Simulation summary

compound & space group & system & method & mean density of states in a window of roughly ±0.4 eV centred on E$_{F}$ [states/eV per atom] \\
\hline
Cu2PdSn & Pmn21 & neutral Sn vacancy, 32-atom cell & HSE06 & 0.284 \\
tetragonal Ca$_{2}$ZnNAs & P4/mmm & substitutional silicon on the arsenic site, on 1 of 6 sublattice sites & r²SCAN+SOC & 0.114 \\